Calculated properties

With r2SCAN meta-GGA, we obtain for cubic HfMnCo₄ [F4̄3m] a theoretical density of 10.12 g/cm³, an energy above the convex hull of competing phases of -24 meV per atom, a cohesive energy Ec of 5.01 eV atom⁻¹ and an electronic density of states at the Fermi level N(EF) of 1.07 per eV per atom.

Calculations on rhombohedral La₄Te₃S [R3̄m] with r²SCAN+rVV10 yield a theoretical density of 6.39 g/cm³, an energy above the convex hull of competing phases of 16 meV per atom, a cohesive energy Ec of 5.40 eV atom⁻¹ and an electronic density of states at the Fermi level N(EF) of 0.55 per eV per atom.